[r2SCAN+rVV10] LaTiAs2 in P2/m (remark: the magnetic order is undecided): net spin moment = 0.05 μB per atom
[r2SCAN+U] ZrPdCoO6 in P2_1/c, monoclinic: net spin moment = 0.00 μB per atom
[r2SCAN meta-GGA] GaRu3Mn3Ge in P-6m2, hexagonal: net spin moment = 0.00 μB per atom
[r2SCAN meta-GGA] ordered Ti2MnIn0.5Al0.5 in P-4m2, tetragonal: net spin moment = 0.00 μB per atom
[r2SCAN+U] Ta10MnCu8F60 in I4/m, tetragonal (remark: the magnetic order is undecided): net spin moment = 0.06 μB per atom
[r2SCAN meta-GGA] HfFeCu2 in P21 (remark: the magnetic order is undecided): net spin moment = 0.46 μB per atom
[r2SCAN meta-GGA] Al4GeC2 in P3, trigonal: net spin moment = 0.00 μB per atom
[r2SCAN meta-GGA] CaNi3Se4 in Pm-3n: net spin moment = 0.00 μB per atom
[r2SCAN+rVV10] Ga2Se in P-3, trigonal: net spin moment = 0.00 μB per atom
[r2SCAN meta-GGA] La2TiO5 in Pnma: net spin moment = 0.00 μB per atom
[r2SCANh] Cu3RuO4 in P-1: net spin moment = 0.00 μB per atom
[r2SCAN meta-GGA] Ru2VB in P6_3/mmc, hexagonal: net spin moment = 0.38 μB per atom